Calculated properties

[r2SCAN] amorphous InGaZnO4 (cooled at 270 K/ps), O atom (bonded to 1 In, 1 Ga and 2 Zn; 3.77 Å from the defect) at an O vacancy holding one H (charge -1; as H on metal; the missing O was bonded to 1 In, 1 Ga and 2 Zn; nearest metals Ga at 1.9 Å, In at 2.2 Å, Zn at 2.2 Å, Zn at 2.7 Å and Zn at 3.6 Å) (remark: such values missed their lab check; a learned potential made the glass; it may ionize in a larger cell; metals trap two of the electrons, and in HSE06 such forms are almost never as stable as charge +1): C_Q (e²qQ/h) of ¹⁷O = -2.49 MHz, EFG tensor asymmetry = 0.44